scalar-relativistic r²SCAN run on an isolated pair of neutral N and V atoms, lowest electronic state found finished: energy gap between the two lowest electronic configurations found at 0.4 Å = 0.80 eV, energy gap between the two lowest electronic configurations found at 0.45 Å = 0.15 eV, energy gap between the two lowest electronic configurations found at 0.5 Å = 0.77 eV, energy gap between the two lowest electronic configurations found at 0.6 Å = 0.31 eV, energy gap between the two lowest electronic configurations found at 0.7 Å = 0.79 eV, energy gap between the two lowest electronic configurations found at 0.8 Å = 0.02 eV
scalar-relativistic r²SCAN run on an isolated pair of neutral Re atoms, lowest electronic state found finished: energy gap between the two lowest electronic configurations found at 1 Å = 0.31 eV, energy gap between the two lowest electronic configurations found at 1.1 Å = 0.26 eV, energy gap between the two lowest electronic configurations found at 1.2 Å = 0.15 eV, energy gap between the two lowest electronic configurations found at 1.3 Å = 0.02 eV, energy gap between the two lowest electronic configurations found at 1.4 Å = 0.06 eV, energy gap between the two lowest electronic configurations found at 1.5 Å = 0.10 eV
scalar-relativistic r²SCAN run on pair of neutral B and Cu atoms in vacuum, putative electronic ground state finished: energy gap between the two lowest electronic configurations found at 1.2 Å = 0.33 eV, energy gap between the two lowest electronic configurations found at 1.3 Å = 0.17 eV, energy gap between the two lowest electronic configurations found at 1.4 Å = 0.02 eV, energy gap between the two lowest electronic configurations found at 1.5 Å = 0.12 eV, energy gap between the two lowest electronic configurations found at 1.6 Å = 0.24 eV
scalar-relativistic r²SCAN run on an isolated pair of neutral H and Ir atoms, lowest electronic state found finished: energy gap between the two lowest electronic configurations found at 0.3 Å = 0.75 eV, energy gap between the two lowest electronic configurations found at 0.35 Å = 0.20 eV, energy gap between the two lowest electronic configurations found at 0.4 Å = 0.43 eV, energy gap between the two lowest electronic configurations found at 0.45 Å = 0.25 eV, energy gap between the two lowest electronic configurations found at 0.5 Å = 0.11 eV, energy gap between the two lowest electronic configurations found at 0.6 Å = 0.05 eV
scalar-relativistic r²SCAN run on an isolated pair of neutral Zn and Ta atoms, lowest electronic state found finished: energy gap between the two lowest electronic configurations found at 0.35 Å = 0.82 eV, energy gap between the two lowest electronic configurations found at 0.5 Å = 0.64 eV, energy gap between the two lowest electronic configurations found at 0.7 Å = 0.51 eV, energy gap between the two lowest electronic configurations found at 0.8 Å = 0.47 eV, energy gap between the two lowest electronic configurations found at 0.9 Å = 0.09 eV, energy gap between the two lowest electronic configurations found at 1 Å = 0.25 eV
scalar-relativistic r²SCAN run on pair of neutral F and Y atoms in vacuum, putative electronic ground state finished: energy gap between the two lowest electronic configurations found at 0.6 Å = 0.82 eV, energy gap between the two lowest electronic configurations found at 0.7 Å = 0.70 eV, energy gap between the two lowest electronic configurations found at 0.8 Å = 0.18 eV, energy gap between the two lowest electronic configurations found at 0.9 Å = 0.83 eV, energy gap between the two lowest electronic configurations found at 1 Å = 0.41 eV, energy gap between the two lowest electronic configurations found at 1.1 Å = 0.04 eV
scalar-relativistic r²SCAN run on pair of neutral Si and Mn atoms in vacuum, putative electronic ground state finished: energy gap between the two lowest electronic configurations found at 0.8 Å = 0.17 eV, energy gap between the two lowest electronic configurations found at 0.9 Å = 0.25 eV, energy gap between the two lowest electronic configurations found at 1 Å = 0.01 eV, energy gap between the two lowest electronic configurations found at 1.1 Å = 0.38 eV, energy gap between the two lowest electronic configurations found at 1.2 Å = 0.05 eV, energy gap between the two lowest electronic configurations found at 1.3 Å = 0.20 eV
scalar-relativistic r²SCAN run on an isolated pair of neutral Cl and La atoms, lowest electronic state found finished: energy gap between the two lowest electronic configurations found at 0.25 Å = 0.14 eV, energy gap between the two lowest electronic configurations found at 0.3 Å = 0.19 eV, energy gap between the two lowest electronic configurations found at 0.8 Å = 0.44 eV, energy gap between the two lowest electronic configurations found at 0.9 Å = 0.44 eV, energy gap between the two lowest electronic configurations found at 1 Å = 0.11 eV, energy gap between the two lowest electronic configurations found at 1.1 Å = 0.18 eV
scalar-relativistic r²SCAN run on pair of neutral Ca and Os atoms in vacuum, putative electronic ground state finished: energy gap between the two lowest electronic configurations found at 0.3 Å = 0.40 eV, energy gap between the two lowest electronic configurations found at 1.5 Å = 0.95 eV, energy gap between the two lowest electronic configurations found at 1.6 Å = 0.27 eV, energy gap between the two lowest electronic configurations found at 1.8 Å = 0.63 eV, energy gap between the two lowest electronic configurations found at 2 Å = 0.38 eV
scalar-relativistic r²SCAN run on pair of neutral B and Cd atoms in vacuum, putative electronic ground state finished: energy gap between the two lowest electronic configurations found at 0.3 Å = 0.77 eV, energy gap between the two lowest electronic configurations found at 0.35 Å = 0.13 eV, energy gap between the two lowest electronic configurations found at 0.4 Å = 0.38 eV, energy gap between the two lowest electronic configurations found at 0.45 Å = 0.50 eV, energy gap between the two lowest electronic configurations found at 0.5 Å = 0.46 eV, energy gap between the two lowest electronic configurations found at 0.6 Å = 0.25 eV
scalar-relativistic r²SCAN run on an isolated pair of neutral Lu and Tl atoms, lowest electronic state found finished: energy gap between the two lowest electronic configurations found at 0.45 Å = 0.12 eV, energy gap between the two lowest electronic configurations found at 0.5 Å = 0.87 eV, energy gap between the two lowest electronic configurations found at 0.6 Å = 0.33 eV, energy gap between the two lowest electronic configurations found at 0.7 Å = 0.14 eV, energy gap between the two lowest electronic configurations found at 0.8 Å = 0.03 eV, energy gap between the two lowest electronic configurations found at 0.9 Å = 0.03 eV
scalar-relativistic r²SCAN run on pair of neutral Te and La atoms in vacuum, putative electronic ground state finished: energy gap between the two lowest electronic configurations found at 0.35 Å = 0.27 eV, energy gap between the two lowest electronic configurations found at 0.5 Å = 0.60 eV, energy gap between the two lowest electronic configurations found at 0.8 Å = 0.64 eV, energy gap between the two lowest electronic configurations found at 0.9 Å = 0.18 eV, energy gap between the two lowest electronic configurations found at 1 Å = 0.91 eV, energy gap between the two lowest electronic configurations found at 1.1 Å = 0.16 eV
scalar-relativistic r²SCAN run on pair of neutral Se and Cd atoms in vacuum, putative electronic ground state finished: energy gap between the two lowest electronic configurations found at 0.4 Å = 0.82 eV, energy gap between the two lowest electronic configurations found at 0.45 Å = 0.36 eV, energy gap between the two lowest electronic configurations found at 0.5 Å = 0.13 eV, energy gap between the two lowest electronic configurations found at 0.7 Å = 0.30 eV, energy gap between the two lowest electronic configurations found at 2.2 Å = 0.55 eV, energy gap between the two lowest electronic configurations found at 2.4 Å = 0.10 eV
scalar-relativistic r²SCAN run on pair of neutral Si and Ir atoms in vacuum, putative electronic ground state finished: energy gap between the two lowest electronic configurations found at 1.1 Å = 0.85 eV, energy gap between the two lowest electronic configurations found at 1.5 Å = 0.66 eV, energy gap between the two lowest electronic configurations found at 1.6 Å = 0.23 eV, energy gap between the two lowest electronic configurations found at 1.8 Å = 0.28 eV, energy gap between the two lowest electronic configurations found at 2 Å = 0.51 eV
scalar-relativistic r²SCAN run on pair of neutral P and Au atoms in vacuum, putative electronic ground state finished: energy gap between the two lowest electronic configurations found at 1 Å = 0.29 eV
scalar-relativistic r²SCAN run on pair of neutral K and Lu atoms in vacuum, putative electronic ground state finished: energy gap between the two lowest electronic configurations found at 0.3 Å = 0.64 eV, energy gap between the two lowest electronic configurations found at 0.35 Å = 0.12 eV, energy gap between the two lowest electronic configurations found at 0.4 Å = 0.06 eV, energy gap between the two lowest electronic configurations found at 0.45 Å = 0.53 eV, energy gap between the two lowest electronic configurations found at 0.5 Å = 0.51 eV, energy gap between the two lowest electronic configurations found at 0.6 Å = 0.36 eV